First-principles data

r2SCAN meta-GGA predicts that a (0 1 0)-oriented CuP4 surface (P21/c) (7.3-Å-thick slab) has an average nearest-neighbor distance ⟨dNN⟩ of 2.235 Å, a film thickness t from the outermost nuclear positions of 6.464 Å and a shortest nearest-neighbor distance of 2.190 Å. DFT (PBEsol) gives TiZnBi (I4/mmm) an E_form of -0.2 eV atom⁻¹.